Calculated properties

Calculations on the neutral indium self-interstitial (In_{i}) in Al4InAu3Ca2 in P-4m2, tetragonal (30-atom host supercell, chemical potentials taken from the elemental phases) with GGA-PBEsol yield an E_form of 1.30 eV. With SevenNet-l3i5 (machine-learned potential), we obtain for a neutral arsenic monovacancy (VAs) (site 3 of 5) in GaIn7As5Sb3 in R3m, rhombohedral (48-atom host supercell, chemical potentials taken from the elemental phases) an E_form of 1.91 eV. Calculations on a neutral Co-on-Al antisite (next to 8 Al, 2 Co and 2 Ni) in Co5Ni2Al5 in C2 (36-atom cell, from the pure elements) with PET-OMat-S (machine-learned potential) yield an E_form of -0.48 eV. Calculations on a neutral lead-on-bromine antisite defect (PbBr) in Pb2GeBr6 in P-31m, trigonal (27-atom host supercell, chemical potentials taken from the elemental phases) with MS-PBEl (remark: doubtful: it includes the strain energy of another functional's geometry) yield an E_form of 2.88 eV. Calculations on a neutral ruthenium-on-aluminum antisite defect (RuAl) (next to 6 Al, 2 Cu and 6 Ru) in Al4CuRu4Nb in Amm2, orthorhombic (40-atom host supercell, chemical potentials taken from the elemental phases) with r²SCAN yield an E_form of 2.32 eV. With PET-OMat-S (machine-learned potential), we obtain for a neutral Mo vacancy (6-fold site) in Mo2V2S7Te in P3m1 (36-atom cell, from the pure elements) (remark: doubtful: it includes the strain energy of another functional's geometry) an E_form of 6.16 eV. Calculations on a neutral indium monovacancy (VIn) (site 3 of 5) in GaIn5P4Sb2 in P3m1, trigonal (36-atom host supercell, chemical potentials taken from the elemental phases) with r²SCAN yield an E_form of 1.58 eV. Calculations on a neutral cobalt-on-nickel antisite defect (CoNi) (site 3 of 3) in Ni5CoFe2 in Pbam, orthorhombic (32-atom host supercell, chemical potentials taken from the elemental phases) with r²SCAN+rVV10 (remark: doubtful: it includes the strain energy of another functional's geometry) yield an E_form of 0.12 eV. With r²SCAN, we obtain for a neutral yttrium-on-iridium antisite defect (YIr) in Ga9Ir2Y3 in C2/m, monoclinic (28-atom host supercell, chemical potentials taken from the elemental phases) an E_form of 2.24 eV. Calculations on a neutral O interstitial in SrRhCoO6 in P312 (27-atom cell, from the pure elements) with r²SCAN-L (remark: doubtful: it includes the strain energy of another functional's geometry) yield an E_form of 0.71 eV. Calculations on a neutral Te-on-S antisite (site 1 of 2) in a sheet of In4S2Se3Te (20-atom cell, from the pure elements) with GGA-PBEsol yield an E_form of 0.68 eV. With PET-OMAD-S (machine-learned potential), we obtain for a neutral aluminum monovacancy (VAl) (site 2 of 4) in Al8NbHf3 in R3m, rhombohedral (48-atom host supercell, chemical potentials taken from the elemental phases) an E_form of 1.47 eV. With r²SCAN+D3(BJ)-ATM, we obtain for a neutral titanium-on-zirconium antisite defect (TiZr) in ordered Zr0.4Ti0.6C in R-3m, rhombohedral (40-atom host supercell, chemical potentials taken from the elemental phases) an E_form of 0.08 eV. With GGA-PBEsol, we obtain for a neutral Al interstitial in Sc3ZnAl3Ge2 in P31m (27-atom cell, from the pure elements) an E_form of 3.57 eV. Calculations on a neutral cobalt monovacancy (VCo) (site 3 of 3) in NiCo3Ge8 in C2, monoclinic (36-atom host supercell, chemical potentials taken from the elemental phases) with r²SCAN yield an E_form of 1.13 eV. With GAM, we obtain for a neutral Ag-on-In antisite in Pd2Au3AgIn3 in P-62m (27-atom cell, from the pure elements) (remark: doubtful: it includes the strain energy of another functional's geometry) an E_form of 0.48 eV.